MnZrF6 in Fm-3m (on the lattice of MnTiF6) was studied in PBEsol (remark: without LO-TO splitting), where its highest zone-center phonon frequency equals 731 cm-1.
Within r²SCAN, rhombohedral ZnIn4P4Se in R3m, No. 160 (remark: without LO-TO splitting) is found to have a highest zone-center phonon frequency of 355 cm-1.
Within PBEsol, tetragonal CoZn3 in I4/mmm, No. 139 (in the CoPt3 lattice) (remark: without LO-TO splitting) is found to have a highest zone-center phonon frequency of 175 cm-1.
cubic Nb3CrC4 in Pm-3m, No. 221 (-2% isotropic strain within the (001) plane) was studied in PBEsol (remark: without LO-TO splitting), where its highest zone-center phonon frequency equals 686 cm-1.
Within PBEsol, Cu2HgSnSe2Te2 in Fmm2 (+1% uniaxial strain along [010], other dimensions held) (remark: without LO-TO splitting) is found to have a highest zone-center phonon frequency of 200 cm-1.
tetragonal Y2CuIn in P4/mmm, No. 123 was studied in PET-OMAD-S (machine-learned potential) (remark: without LO-TO splitting), where its highest zone-center phonon frequency equals 152 cm-1.
Within HSE06, hexagonal SrAuAs in P-6m2, No. 187 (in the SrAuP lattice) (remark: without LO-TO splitting) is found to have a highest zone-center phonon frequency of 209 cm-1.
Within HSE06, hexagonal TaAl2 in P6_222, No. 180 (at 10 GPa) (remark: without LO-TO splitting) is found to have a highest zone-center phonon frequency of 391 cm-1.
rhombohedral CdZnIn4O8 in R3m, No. 160 (+0.8% isotropic strain within the (0001) plane) was studied in PBEsol (remark: without LO-TO splitting), where its highest zone-center phonon frequency equals 604 cm-1.
tetragonal Hf3Ru2Ni in P4/mmm, No. 123 was studied in PBEsol (remark: without LO-TO splitting), where its highest zone-center phonon frequency equals 200 cm-1.
Within r²SCAN, B2 MnPd in Pm-3m (+1% biaxial strain in the (110) plane) (remark: not the ground state; without LO-TO splitting) is found to have a highest zone-center phonon frequency of 209 cm-1.
monoclinic NaLiSrBr4 in Cm, No. 8 (at 2 GPa) was studied in HSE06 (remark: without LO-TO splitting), where its highest zone-center phonon frequency equals 325 cm-1.